Simulation summary

Formula; Case; Functional; Remark; ²⁹Si isotropic hyperfine coupling constant [MHz]; ²⁹Si anisotropic HFCC A_aniso (A∥ = A_iso + 2A_aniso) [MHz]
elemental silicon-I; Ta_i, charge 0, spin 1/2, about C3v symmetry, nucleus: Si with 4 Si at 2.32 to 2.35 Å, 4.84 Å from the atom with the most spin; HSE06; "sensitive to the k-mesh; the isotropic part lacks core polarization"; -55.4; -4.48